Calculations on potassium tetraperoxotantalate (space group I-42m) with DFT (r2SCAN) yield a mean on site force constant (K) of 43 N/m, a mean on site force constant (Ta) of 728 N/m and a mean on site force constant (O) of 222 N/m. Calculations on fairfieldite (Ca2Mn(PO4)2·2H2O) with r2SCAN+U yield a mean on site force constant (Ca) of 124 N/m, a mean on site force constant (Mn) of 137 N/m, a mean on site force constant (H) of 233 N/m, a mean on site force constant (P) of 1007 N/m and a mean on site force constant (O) of 363 N/m.